Computed values

According to DFT (PBEsol), orthorhombic CdPbGeO4 (Pmc2_1) has a lowest optical phonon at the zone centre (negative if imaginary) of 54.61 cm⁻¹.